At the r2SCAN+U level, SrMn4(PO4)6 (space group R-3) shows a formation energy of -2.3 eV atom⁻¹. At the r²SCAN level, Ba2 Cs2 Nb2 O10 Ti1 (space group Amm2) shows a formation energy of -3.0 eV atom⁻¹.